## LaPSeS3 (I41cd, no. 110), share: 18
r2SCAN0 with 18% exact exchange results
band gap by r2SCAN0 with 18% exact exchange: 3.58 eV